First-principles data

r2SCAN+rVV10 run on Ba2AlSbS5 (Pnma) finished: K0 = 34 GPa
r2SCAN meta-GGA run on Ba3Sb2P (P-62m) finished: mass density = 4.75 g/cm^3, E_hull (compound itself excluded from the hull) = 22 meV atom⁻¹, cohesion energy = 3.66 eV atom⁻¹
r2SCAN meta-GGA run on Ba3Ti2O6 (I4/mmm) finished: formation enthalpy = -3.1 eV atom⁻¹
AFQMC on cohesion (against r2SCAN) run on wolframite-type scandium orthoniobate (P2/c) finished: cohesive energy correction ΔE_coh from AFQMC = 0.03 eV atom⁻¹